Formula	System	Theory	Remark	Mixing energy relative to isostructural WMoS3Te and WMoSe3Te sheets [meV/atom]
MoSSe2TeW	two-dimensional structure	r²SCAN	doubtful: it includes the strain energy of another functional's geometry	7.910